First-principles data

Within DFT (r2SCAN), a neutral vacancy on the Pd sublattice in triclinic palladium silver fluoride (PdAg₂F₅) (P1̄, triclinic) (32-atom supercell, referenced to the pure elements) (remark: doubtful) is found to have an E_form of 2.46 eV.

Zn substituting for Al in Hf3AlN2 (P63/mmc) (1 in 8) was studied in r2SCAN+SOC, where its mean density of states in a window of roughly ±0.4 eV centred on EF equals 0.373 states/eV per atom.

The (001) surface of orthorhombic aluminum vanadium oxide (Al₂VO₅) (Cmcm, orthorhombic) (d_slab = 4.8 Å) was studied in N12, where its work function Φ equals 3.78 eV.

A neutral vacancy on the Ni sublattice (next to 6 Al, 2 Cu and 4 Ni) in orthorhombic Ni-Cu-Al compound Ni₃CuAl₂ (Cmmm, orthorhombic) (36-atom supercell, referenced to the pure elements) was studied in DFT-PBEsol, where its E_form equals 1.56 eV.

A K substitutional on Sr (site 2 of 2) in trigonal strontium scandium tantalum oxide (Sr₃ScTa₂O₉) (P3̄m1, trigonal) (sublattice concentration 1/6) was studied in r2SCAN+SOC (remark: doubtful: it includes the strain energy of another functional's geometry), where its substitution energy equals 0.62 eV.

Within DFT (LDA), monoclinic barium calcium selenide (BaCa₄Se₅) (C2/m, monoclinic) (remark: doubtful: it includes the strain energy of another functional's geometry) is found to have an E_f of -2.04 eV/atom.

trigonal Zr-Ti-Pd compound Zr₃TiPd₁₂ (P3̄m1, trigonal) was studied in HISS, where its calculated electronic band gap equals 0.00 eV.

Within PBEsol+U, a Mn substitutional on Ga in rhombohedral indium gallium zinc oxide (InGaZnO₄) (R3m, rhombohedral) (sublattice concentration 1/4) is found to have a net μ_spin per cell of 4 μ_B and a maximum local spin moment of 3.839 μ_B.